Calculated properties

Within HSE06 hybrid DFT, Al on Zr's site next to interstitial H in monoclinic ZrO2 [P21/c] (charge +1, spin 1/2, about C1 symmetry, nucleus: O with 3 Zr at 2.05 to 2.17 Å, 2.67 Å from the atom with the most spin) (remark: a lower, rearranged state exists) is found to have an isotropic hyperfine parameter a for ¹⁷O of -9.33 MHz, an A$_{dip}$(¹⁷O) (A∥ = A$_{iso}$ + 2A_dip) of -10.5 MHz, a ¹⁷O quadrupole coupling constant of -0.60 MHz, a η of 0.86, an integrated spin magnetization in the atom's Voronoi volume of 0.060 electrons and an atomic s spin population ρ$_s$ (PAW sphere) of 0.002 electrons.

The (Sc$_\text{Hf}$–Zr$_\text{Hf}$) defect complex in ferroelectric orthorhombic HfO$_2$ (charge 0, spin 1/2, about C1 symmetry, nucleus: O with 3 Hf at 2.02 to 2.21 Å, 2.59 Å from the atom with the most spin) was studied in DD-PBE0 on HSE06 geometries (remark: the electron may be partly the host's own), where its isotropic hyperfine parameter a for ¹⁷O equals -12.2 MHz, its A$_{dip}$(¹⁷O) (A∥ = A$_{iso}$ + 2A_dip) equals -14.4 MHz, its ¹⁷O quadrupole coupling constant equals 2.04 MHz and its integrated spin magnetization in the atom's Voronoi volume equals 0.083 electrons.

The (Y$_\text{Al}$–O$_\text{i}$) defect complex in corundum (Al$_2$O$_3$) (charge -1, spin 1/2, about C1 symmetry, nucleus: O with 4 Al at 1.85 to 1.98 Å, 2.23 Å from the atom with the most spin) was studied in DD-PBE0 on HSE06 geometries (remark: this charge is never the stable one), where its isotropic hyperfine parameter a for ¹⁷O equals -22.3 MHz, its A$_{dip}$(¹⁷O) (A∥ = A$_{iso}$ + 2A_dip) equals -5.84 MHz, its ¹⁷O quadrupole coupling constant equals 2.16 MHz and its integrated spin magnetization in the atom's Voronoi volume equals 0.031 electrons.